the B-on-Ge defect in atomic layer 2 (site 2, next to 2 Ge and 2 Si atoms) of the Si₀.₅Ge₀.₅/amorphous Ti₀.₆₂(Si,Ge)0.38 junction, sample 1 was studied in HSE06 (unrelaxed, k points: 2), where its ΔE_seg (bulk reference) equals -0.2 eV and its shift in the Schottky barrier for electrons equals 0.345 eV. Ga for Ge in plane 4 (site 3, with 1 Ge and 3 Si as neighbours) at a contact of amorphous Ti0.50(Si,Ge)0.50 on Si0.5Ge0.5, sample 4 was studied in HSE06 (unrelaxed), where its ΔE_seg (bulk reference) equals -0.44 eV and its shift in the Schottky barrier for electrons equals 0.684 eV.